initially unpassivated aluminum (111) surface with bromine adsorbed to an areal density of 4.8 atoms/nm², simulation cell with a 0.83 nm² cross-section parallel to the surface by r²SCAN+rVV10 (remark: a rebuilt layer, which a real surface needn't reach) → back-bond scission count per cell 8